2H-MoS2 (P63/mmc) with Ti on 4.17% of the Mo sites (7.7×10²⁰ cm⁻³), bulk layered crystal, periodic array of neutral dopants, at the undoped r2SCAN+rVV10 lattice, site symmetry -6m2 | r²SCAN+rVV10 (remark: not checked against measurements) | average first-shell distance around titanium: 2.411 Å | Ti off-center displacement: 0.00 Å | ⟨d$_{NN}$⟩ of the replaced atom in the pure host: 2.405 Å